Simulation summary

Within DFT (PBEsol), CdMgSSe in P-4m2 is found to have a static dielectric constant κ of 8.5.